Crystal	Symmetry	Case	Method	Result	expt.
(10-10) wurtzite AlN surface	P63mc, #186	13.5 Å film	PBEsol	E_vac − E_VBM 5.73 eV	AlN (P63mc): ionisation energy = 9.5 eV (air-exposed epitaxial film, unchanged after sputter and anneal, synchrotron ARUPS)
CrSi2	I4/mmm, #139	-	PBEsol	DOS near EF (about ±0.4 eV) 0.176 states/eV per atom	-